Calculated properties

| Crystal | Space group | Case | Functional | Result | measured |
|---|---|---|---|---|---|
| CsPbBr3 | R-3c | +3% biaxial strain in the (0001) plane, other dimensions held | GW (G0W0@r2SCAN) | calculated smallest direct gap 3.487 eV | - |
| zinc-blende GaN | F4̄3m | uniaxial strain ∥ [111]: +1.5% | PET-OMat-S (machine-learned potential) | elastic strain energy 2.603 meV per atom; uniaxial tensile stress (negative in compression) 4.878 GPa | - |
| HgGaS₂ | I4/mcm | - | r²SCAN | D_calc 6.128 g/cm^3; average nearest-neighbour interatomic distance 2.452 Å; a 7.793 Å; unit-cell edge length c 5.969 Å; average distance from the Hg site to its 6 nearest neighbors 2.953 Å | - |
| LuCo₃B₂ | P6/mmm | - | PBEsol+SOC | calculated band-gap energy 0.00 eV | band gap = 0 eV (a metal, no gap) |